Computed values

PET-OMat-S (machine-learned potential) gives LiNbIrTl (F$\bar{4}$3m, no. 216) a v$_{L}$ (polycrystal) of 4.234 km s⁻¹, a shear sound speed (polycrystalline) of 2.103 km s⁻¹ and a Debye temperature Θ$_{D}$ from the average sound velocity of 275.9 K. DFT-PBEsol gives Cu$_{2}$AlGaI$_{8}$ (C2, no. 5) a v$_{L}$ (polycrystal) of 1.972 km s⁻¹, a shear sound speed (polycrystalline) of 1.220 km s⁻¹ and a Debye temperature Θ$_{D}$ from the average sound velocity of 121.8 K.